According to HSE06, Cu₃AgGe₂S₄Te₂ in P1 (remark: doubtful: it includes the strain energy of another functional's geometry) has an energy of mixing from Ag2GeS2Te and Cu2GeS2Te in the Imm2 structure of 4.358 meV/atom. According to PBE0-1/3+SOC, CuAgGeS₂Te in P1 has an energy of mixing from Ag2GeS2Te and Cu2GeS2Te in the Imm2 structure of -0.812 meV/atom.